{"formula": "Hf₆AlGa₂N₃", "sg": "#12", "xc": "PET-MAD-S 1.6 (machine-learned potential)", "formation energy [eV/atom]": -1.18}
{"formula": "TaCr₃Al₂C₂", "sg": "#156", "xc": "HSEsol+SOC", "volume per atom [Å³/atom]": 11.4}